Calculated properties

When a complex of a Si-on-Zr substitution and the O self-interstitial (Si_Zr–O_i) in monoclinic ZrO2 (P2_1/c, No. 14) (charge state -1, total spin 1/2, approximate point group C1) is calculated with PBEsol on HSE06 geometries (remark: this charge is never the stable one), the total net spin on oxygen atoms is 0.99 electrons, the total net spin on silicon atoms is 0.01 electrons and the total net spin on zirconium atoms is 0.00 electrons. We ran HSE06 on a complex of a Sn-on-Si substitution and a Sn-on-Si substitution (Sn_Si–Sn_Si) in low quartz (SiO2) (charge state -1, total spin 1/2, approximate point group C1) (remark: a lower, rearranged state exists) and found that its total net spin on oxygen atoms is 0.61 electrons, its total net spin on silicon atoms is 0.01 electrons and its total net spin on tin atoms is 0.38 electrons.